First-principles data

Task: estimate the r²SCAN ΔSCF result for the mean line of the regular W atoms inside the electrode in a stack of amorphous HfO2 between W(110) electrodes with 6.2 more O per nm² (remark: one small model of the interface; the stack has a lower, rebuilt form).
Answer: W 4f7/2 XPS peak position in binding energy (EF = 0, calibrated to one measured peak) 31.08 eV

Task: estimate the r²SCAN ΔSCF on r²SCAN+rVV10 geometries result for a surface W atom (bonded to 10 W, and to N and F of the adsorbate; 0.1 Å above the adsorbate-free surface's top heavy atom; one of 2 alike) beside reacted NF3 (split into N (on W) and 3 × F (on W)) on clean W(110) surface (coverage 0.88 per nm²) (remark: its lab check passed, but had no case like this; other products may be lower).
Answer: BE(W 4f7/2) relative to the Fermi edge with single-line experimental calibration 31.51 eV, ΔBE(W 4f7/2) vs. the substrate peak 0.12 eV, initial-state part of BE(W 4f7/2) − BE(substrate W 4f7/2) 0.28 eV and core-hole screening contribution to the W 4f7/2 BE shift relative to the substrate signal -0.16 eV

Task: estimate the r²SCAN ΔSCF on r²SCAN+rVV10 geometries result for a W atom (in F5W; bonded to 5 F, and to O of the surface) of the adsorbed product of the step O-H* + WF6 → O-WF5* + HF on hydroxylated α-cristobalite SiO2(101) (single silanols, 4.9 OH/nm²) (coverage 0.61 per nm²) (remark: its lab check passed, but had no case like this; its calibration, in a metal, may not carry over; the product may have lower forms; less sure, as electrons probably drifted into a level that the hole pulls down; functionals disagree widely; less sure for a transition metal in a compound).
Answer: W 4f7/2 XPS peak position on a binding-energy scale zeroed at the adsorbate-free surface's vacuum level and calibrated with one measured line 44.11 eV

Task: estimate the r²SCAN ΔSCF on r²SCAN+rVV10 geometries result for a W atom (bonded to 6 F, and to N of the surface) of intact adsorbed WF6 on pristine TiN(100) (coverage 0.86 per nm²) (remark: its lab check passed, but had no case like this; its calibration, in a metal, may not carry over; less sure for a transition metal in a compound).
Answer: BE(W 4f7/2) relative to the Fermi edge with single-line experimental calibration 33.74 eV